Calculated properties

GFN1-xTB (tight binding) predicts that 3C-SiC [F-43m] (-0.5% biaxial strain in the (001) plane) has a strain-induced change in total energy of 0.619 meV atom⁻¹ and a mean biaxial stress (tension positive) of -1.769 GPa.